First-principles data

Compound; Case; Theory; Remark; Surface density of contacts between the film's Pb and the electrode's Pt [per nm²]; min. contact length (film Pb to electrode Pt) [angstrom]; Mean contact distance d(Pb_film–Pt_electrode) [angstrom]
a shorted capacitor of tetragonal (P4mm) PbTiO3 (001) between Pt(001) electrodes; 17 cation planes thick, ending in PbO, fcc Pt strained to fit the film, abrupt single-domain model, with Ba in place of all the outermost cations at its top interface, polarized away from the top interface, at the interface that the polarization points toward; r2SCAN+rVV10; not checked against measurements; 6.6; 2.66; 2.66